formula, space group, method, remark, result
gold rhodium selenide (AuRhSe₂), "P6₃/mmc, hexagonal", hybrid DFT (HSE06), -, computed smallest direct gap 1.638 eV
Pb3Hg4STe6, R3m, DFT (r2SCAN), doubtful: the gap is so narrow that the bands may be inverted, mean electron effective mass 0.09 m_e